First-principles data

Task: estimate the DFT-r2SCAN result for polar orthorhombic (Pca21) HfO₂ with 25% Zr on the cation sites, the dopants filling adjacent cation planes in turn, normal to the b axis (σ = 0, Hf₂₄Zr₈O₆₄ supercell).
Answer: lattice constant a 5.256 Å, b 5.040 Å and unit-cell parameter c 5.069 Å